[HSE06-D3(BJ)//r²SCAN+rVV10 with a CCSD(T) cluster correction] α-cristobalite SiO2(101) at a hydroxyl coverage of 4.9 nm⁻² (one OH per silanol Si), reaction O-As(NMe2)2* + H2O → O-As(NMe2)(OH)* + HNMe2 (co-reactant's ligand exchange; following O-H* + As(NMe2)3 → O-As(NMe2)2* + HNMe2; the grafted As is bonded to one O of the surface), 1.63 nm² cell (remark: r2SCAN+rVV10 missed its lab check on barriers): activation barrier (from the adsorbed state) = 1.29 eV, transition-state energy (relative to the separated reactants) = 0.55 eV, reverse barrier (from the adsorbed products) = 0.05 eV